We ran r²SCAN+rVV10 on CuAs2F7 [Cm] and found that its E$_{form}$ is -1.99 eV/atom. We ran DFT (PBEsol) on CaSm3C [R3m] and found that its f-electron excitation energy to the unoccupied bands in the Hubbard-I approximation is 5.1 eV. When K2CuF4 [P21/c] is calculated with r2SCAN meta-GGA (remark: the magnetic order is undecided), the net spin moment is 0.14 μB/atom. We ran r2SCAN meta-GGA on AlFe$_2$ [P$\bar{3}$m1, No. 164] and found that its net spin moment is 1.60 μB/atom.